crystal  system  theory  remark  result
gaseous RuEt  name: ethylruthenium  CCSD(T)//ωB97X-D3(BJ)  not checked against measurements; a species has a lower, rearranged form  first vertical ionization energy 7.27 eV; ionization energy (adiabatic, cation rearranged) 6.70 eV; vertical electron affinity (VEA) 0.80 eV; adiabatic EA 0.83 eV
gaseous C2H  name: ethynyl radical  r2SCAN-D4//ωB97X-D3(BJ)  not checked against measurements  first vertical ionization energy 11.47 eV; vertical electron affinity (VEA) 2.78 eV; E(neutral) − E(anion) at the anion's equilibrium geometry 2.92 eV
gaseous RuH2(PF3)2  name: dihydridobis(trifluorophosphine)ruthenium  PBE0-D3(BJ)//ωB97X-D3(BJ)  not checked against measurements  first vertical ionization energy 8.95 eV; ionization energy (adiabatic, cation rearranged) 8.17 eV; vertical electron affinity (VEA) 1.04 eV; adiabatic EA 2.02 eV; E(neutral) − E(anion) at the anion's equilibrium geometry 4.12 eV
gaseous SiCl2(NH2)2  name: diaminodichlorosilane  ωB97M-V//ωB97X-D3(BJ)  not checked against measurements  first vertical ionization energy 10.37 eV; adiabatic ionisation energy 9.45 eV
gaseous ZnMe(nBu)  name: butyl(methyl)zinc  ωB97M-V//ωB97X-D3(BJ)  -  first vertical ionization energy 8.92 eV
gaseous InMeF2  name: difluoro(methyl)indium  PBE0-D3(BJ)//ωB97X-D3(BJ)  not checked against measurements  first vertical ionization energy 11.42 eV; adiabatic ionisation energy 10.42 eV; vertical electron affinity (VEA) 0.36 eV; adiabatic EA 1.40 eV; E(neutral) − E(anion) at the anion's equilibrium geometry 2.37 eV
gaseous Ir(OH)  name: hydroxoiridium  B2GP-PLYP-D3(BJ)//ωB97X-D3(BJ)  not checked against measurements; not a one-electron transition, so may not be a spectrum's first strong band  first vertical ionization energy 8.77 eV
gaseous SiH2(OiPr)  name: dihydrido(isopropoxo)silicon  ωB97M-V//ωB97X-D3(BJ)  not checked against measurements  first vertical ionization energy 7.72 eV; adiabatic ionisation energy 6.67 eV; vertical electron affinity (VEA) 0.59 eV; adiabatic EA 1.38 eV; E(neutral) − E(anion) at the anion's equilibrium geometry 2.06 eV
gaseous SO(OH)  name: hydroxooxosulfur  r2SCAN-D4//ωB97X-D3(BJ)  not checked against measurements  first vertical ionization energy 9.16 eV; adiabatic ionisation energy 8.90 eV; vertical electron affinity (VEA) 0.34 eV; adiabatic EA 0.86 eV; E(neutral) − E(anion) at the anion's equilibrium geometry 1.06 eV
gaseous Rh(CO)3(NO)  name: tricarbonyl(nitrosyl)rhodium  ωB97M-V//ωB97X-D3(BJ)  not checked against measurements; the double hybrid and the other functionals disagree  first vertical ionization energy 8.70 eV; adiabatic EA 1.54 eV
gaseous IO  name: iodine monoxide  CCSD(T)//ωB97X-D3(BJ)  not checked against measurements  first vertical ionization energy 9.70 eV; vertical electron affinity (VEA) 2.30 eV; adiabatic EA 2.37 eV; E(neutral) − E(anion) at the anion's equilibrium geometry 2.39 eV
gaseous InMe(NCO)  name: (isocyanato)(methyl)indium  PBE0-D3(BJ)//ωB97X-D3(BJ)  not checked against measurements  first vertical ionization energy 7.93 eV; adiabatic ionisation energy 6.96 eV; vertical electron affinity (VEA) 1.69 eV; adiabatic EA 2.12 eV; E(neutral) − E(anion) at the anion's equilibrium geometry 2.40 eV
gaseous PH2(SMe)  name: (methanethiolato)phosphine  CCSD(T)//ωB97X-D3(BJ)  not checked against measurements  first vertical ionization energy 9.28 eV; adiabatic ionisation energy 8.64 eV
gaseous Mg(vinyl)2  name: divinylmagnesium  r2SCAN-D4//ωB97X-D3(BJ)  not checked against measurements  first vertical ionization energy 8.34 eV; adiabatic ionisation energy 8.13 eV; adiabatic EA 0.42 eV; E(neutral) − E(anion) at the anion's equilibrium geometry 0.93 eV
gaseous Si(OMe)(OEt)  name: ethoxo(methoxo)silicon  CCSD(T)//ωB97X-D3(BJ)  not checked against measurements  first vertical ionization energy 9.17 eV; adiabatic ionisation energy 8.49 eV
gaseous InCl2(Me-amd)  name: dichloro(N,N'-dimethylacetamidinato)indium  r2SCAN-D4//ωB97X-D3(BJ)  not checked against measurements  first vertical ionization energy 8.27 eV; adiabatic ionisation energy 7.89 eV; adiabatic EA 1.21 eV; E(neutral) − E(anion) at the anion's equilibrium geometry 2.49 eV